Simulation summary

TaNbIrPt (Pmmm, No. 47); r²SCAN; N(E_F) with SOC: 0.63 per eV per atom; spin-orbit-corrected cohesive energy E_coh: 7.03 eV atom⁻¹